When BaZr4S8 in R-3m is calculated with r2SCAN+rVV10, the Zr–S nearest-neighbor distance is 2.57 angstrom and the Ba–S nearest-neighbor distance is 3.10 angstrom.
When Sc$_3$MgGa$_2$ in P-3m1 is calculated with r2SCAN, the product of resistivity and electron mean free path along the least favourable axis is 23.0 ×10⁻¹⁶ Ω m².